First-principles data

When gaseous HfO2 (name: hafnium dioxide) is calculated with binary-encounter-Bethe (BEB) theory on Hartree-Fock orbitals with an ωB97M-V threshold (remark: not checked against measurements; Hartree-Fock's electronic state may differ from DFT's), the k_iz (Maxwellian, T_e = 2 eV) is 2.7e-16 m³/s, the k_iz (Maxwellian, T_e = 3 eV) is 2.1e-15 m³/s, the k_iz (Maxwellian, T_e = 5 eV) is 1.3e-14 m³/s and the k_iz (Maxwellian, T_e = 10 eV) is 6e-14 m³/s.
We ran binary-encounter-Bethe (BEB) theory on Hartree-Fock orbitals with an ωB97M-V threshold on gaseous GaBr3(CO) (name: tribromo(carbonyl)gallium) (remark: not checked against measurements) and found that its k_iz (Maxwellian, T_e = 2 eV) is 3.7e-16 m³/s, its k_iz (Maxwellian, T_e = 3 eV) is 3.4e-15 m³/s, its k_iz (Maxwellian, T_e = 5 eV) is 2.3e-14 m³/s and its k_iz (Maxwellian, T_e = 10 eV) is 1.2e-13 m³/s.
We ran binary-encounter-Bethe (BEB) theory on Hartree-Fock orbitals with an ωB97M-V threshold on gaseous SBr2 (name: sulfur dibromide) (remark: not checked against measurements) and found that its k_iz (Maxwellian, T_e = 2 eV) is 3.8e-16 m³/s, its k_iz (Maxwellian, T_e = 3 eV) is 3e-15 m³/s, its k_iz (Maxwellian, T_e = 5 eV) is 1.8e-14 m³/s and its k_iz (Maxwellian, T_e = 10 eV) is 8.8e-14 m³/s.
When gaseous CFClI (name: chlorofluoroiodomethyl radical) is calculated with binary-encounter-Bethe (BEB) theory on Hartree-Fock orbitals with an ωB97M-V threshold (remark: not checked against measurements), the k_iz (Maxwellian, T_e = 2 eV) is 3.5e-16 m³/s, the k_iz (Maxwellian, T_e = 3 eV) is 2.6e-15 m³/s, the k_iz (Maxwellian, T_e = 5 eV) is 1.6e-14 m³/s and the k_iz (Maxwellian, T_e = 10 eV) is 7.5e-14 m³/s.
When gaseous thd (name: the neutral radical of the 2,2,6,6-tetramethyl-3,5-heptanedionato ligand) is calculated with binary-encounter-Bethe (BEB) theory on Hartree-Fock orbitals with an ωB97M-V threshold (remark: not checked against measurements), the k_iz (Maxwellian, T_e = 2 eV) is 2.8e-16 m³/s, the k_iz (Maxwellian, T_e = 3 eV) is 3e-15 m³/s, the k_iz (Maxwellian, T_e = 5 eV) is 2.5e-14 m³/s and the k_iz (Maxwellian, T_e = 10 eV) is 1.6e-13 m³/s.
We ran binary-encounter-Bethe (BEB) theory on Hartree-Fock orbitals with an ωB97M-V threshold on gaseous FeF2(CO) (name: carbonyldifluoroiron) (remark: not checked against measurements; Hartree-Fock's electronic state may differ from DFT's) and found that its k_iz (Maxwellian, T_e = 2 eV) is 2.9e-17 m³/s, its k_iz (Maxwellian, T_e = 3 eV) is 3.7e-16 m³/s, its k_iz (Maxwellian, T_e = 5 eV) is 3.8e-15 m³/s and its k_iz (Maxwellian, T_e = 10 eV) is 3e-14 m³/s.
We ran binary-encounter-Bethe (BEB) theory on Hartree-Fock orbitals with an ωB97M-V threshold on gaseous MoOF4 (name: tetrafluorooxomolybdenum) (remark: not checked against measurements; Hartree-Fock's electronic state may differ from DFT's) and found that its k_iz (Maxwellian, T_e = 2 eV) is 1.2e-17 m³/s, its k_iz (Maxwellian, T_e = 3 eV) is 2.3e-16 m³/s, its k_iz (Maxwellian, T_e = 5 eV) is 3.1e-15 m³/s and its k_iz (Maxwellian, T_e = 10 eV) is 2.8e-14 m³/s.
When gaseous GeH2Ph (name: dihydrido(phenyl)germanium) is calculated with binary-encounter-Bethe (BEB) theory on Hartree-Fock orbitals with an ωB97M-V threshold (remark: not checked against measurements), the k_iz (Maxwellian, T_e = 2 eV) is 7.9e-16 m³/s, the k_iz (Maxwellian, T_e = 3 eV) is 4.9e-15 m³/s, the k_iz (Maxwellian, T_e = 5 eV) is 2.7e-14 m³/s and the k_iz (Maxwellian, T_e = 10 eV) is 1.2e-13 m³/s.